With BEEF-vdW on rev-vdW-DF2 geometries, we obtain for an ordered monolayer of the alkyne C8H6 (R-C≡CH → RCC* + ½ H2, R = phenyl) on unfunctionalized TiN(100) (3.2 molecules per nm², 2 per cell) (remark: this kind of calculation missed its lab check; such changes were mostly too negative) a change in work function on coating of 1.06 eV.